- Ir2Si (space group Fm-3m), (110) surface, 11.9 Å film: HSE06 (remark: doubtful: it includes the strain energy of another functional's geometry) surface energy σ 2.23 J/m²
- CdHg2SeTe2(100) surface (space group Imm2), 4.5 Å slab: LDA (remark: doubtful: it includes the strain energy of another functional's geometry) surface energy σ 0.26 J/m²
- Sc3Te4(110) surface (space group C2/m), 11.6 Å slab: HSE06 (remark: doubtful: it includes the strain energy of another functional's geometry) surface energy σ 0.56 J/m²
- V3W6Cr2 (space group C2/m), (110) surface, 4.2 Å film: PBEsol surface energy σ 3.45 J/m²